Simulation summary

quartz (SiO₂) in P3₂21, No. 154, H at an interstitial site neighboring a Ga atom occupying a Si lattice site, most favourable atomic arrangement for each defect charge; HSEsol (remark: the supercell may bias an open shell's anisotropy; not checked against measurements); biaxial strain coefficient of the formation energy ((001) plane, tensile strain positive) in charge state +1, Fermi energy at the valence-band maximum -33 meV/%; dE_f/dε for uniaxial stress ∥ [100] (ε > 0 in tension, q = +1, EF = E_VBM, min. over orientations) -36 meV/%; strain coefficient of the formation energy (tension positive) for uniaxial loading along [100] with free lateral relaxation, most positive over orientations, charge +1, Fermi level at EV 6 meV/%
HfO2 in Pca21, Sr on Hf's site next to Sr on Hf's site, in its lowest form at each charge; r2SCAN meta-GGA (remark: the supercell may bias an open shell's anisotropy; not checked against measurements); dE_f/dε for biaxial strain in the (001) plane, tension positive, q = 0 -447 meV/%; dE_f/dε (uniaxial stress ∥ [100], tensile ε > 0, q = 0) -96 meV/%
alpha-Al2O3 in R-3c, Sc on Al's site, in its lowest form at each charge; DD-r2SCAN (remark: the supercell may bias an open shell's anisotropy; not checked against measurements); biaxial strain coefficient of the formation energy ((001) plane, tensile strain positive) in charge state -1, Fermi energy at the valence-band maximum -424 meV/%; dE_f/dε for uniaxial stress ∥ [100] (ε > 0 in tension, q = -1, EF = E_VBM, min. over orientations) -154 meV/%; strain coefficient of the formation energy (tension positive) for uniaxial loading along [100] with free lateral relaxation, most positive over orientations, charge -1, Fermi level at EV -140 meV/%
rock-salt MgO, H at an interstitial site neighboring a Ti atom occupying a Mg lattice site, most favourable atomic arrangement for each defect charge; r2SCAN meta-GGA (remark: the supercell may bias an open shell's anisotropy; not checked against measurements); min. slope of formation energy vs. (001) biaxial tensile strain across orientational variants of the defect, charge 0 -122 meV/%; maximum dE_f/dε over defect orientations for biaxial tensile strain in the (001) plane, charge state 0 -102 meV/%; lowest slope of formation energy vs. tensile strain among defect orientations, uniaxial stress along [110], charge 0 -70 meV/%; rate of change of the formation energy with uniaxial-stress tensile strain along [110], q = 0, highest value over orientations -46 meV/%
sinoite (Si₂N₂O), H at an interstitial site neighboring an Al atom occupying a Si lattice site, most favourable atomic arrangement for each defect charge; HSEsol (remark: the supercell may bias an open shell's anisotropy; not checked against measurements); biaxial strain coefficient of the formation energy ((001) plane, tensile strain positive) in charge state +1, Fermi energy at the valence-band maximum -16 meV/%; formation energy change per unit tensile strain under [100] uniaxial stress, q = +1, EF at the valence band maximum -7 meV/%
monoclinic ZrO2 in P21/c, Ta on Zr's site next to Y on Zr's site, in its lowest form at each charge; HSE06 hybrid DFT (remark: the supercell may bias an open shell's anisotropy; not checked against measurements); biaxial strain coefficient of the formation energy ((001) plane, tensile strain positive) in charge state +1, Fermi energy at the valence-band maximum -34 meV/%; formation energy change per unit tensile strain under [100] uniaxial stress, q = +1, EF at the valence band maximum -9 meV/%
HfZrO4 in Pc, N on O's site next to N on O's site, an ordered alloy, in its lowest form at each charge; HSE06 hybrid DFT (remark: the supercell may bias an open shell's anisotropy; not checked against measurements); biaxial strain coefficient of the formation energy ((001) plane, tensile strain positive) in charge state +3, Fermi energy at the valence-band maximum -266 meV/%; formation energy change per unit tensile strain under [100] uniaxial stress, q = +3, EF at the valence band maximum -145 meV/%
bixbyite In₂O₃, F at an interstitial site neighboring a Zn atom occupying an In lattice site, most favourable atomic arrangement for each defect charge; DD-r2SCAN (remark: the supercell may bias an open shell's anisotropy; not checked against measurements); minimum dE_f/dε over defect orientations for biaxial tensile strain in the (001) plane, q = -1, EF at the VBM -63 meV/%; max. slope of formation energy vs. (001) biaxial tensile strain across orientational variants of the defect, q = -1, EF = VBM -24 meV/%; dE_f/dε for uniaxial stress ∥ [110] (ε > 0 in tension, q = -1, EF = E_VBM, min. over orientations) -73 meV/%; strain coefficient of the formation energy (tension positive) for uniaxial loading along [110] with free lateral relaxation, most positive over orientations, charge -1, Fermi level at EV 29 meV/%